DFT results

the (001) orthorhombic AlCoTi surface (Cmcm) (thickness t = 6.0 Å) was studied in optB86b-vdW, where its workfunction equals 4.27 eV.

A (11-20)-oriented film of Cl₆GeScTl (approximately 10 Å thick, indexed in the unit cell of the ordered structure) was studied in vdW-DF3-opt2, where its E_vac − E_CBM equals 3.84 eV.